m-Hf0.5Zr0.5O2 (-111) slab in vacuum (P21/c, 6 cation layers), Hf and Zr in alternate planes, bare, doped with 1 Y for Hf and 1 interstitial H per 44 Å² cell, dopants in the outermost cation layer by PBEsol on r2SCAN+rVV10 geometries (remark: the same calculation in r2SCAN+rVV10 missed its lab check) → energy of segregation from the film centre (negative if exothermic) -1.561 eV per Y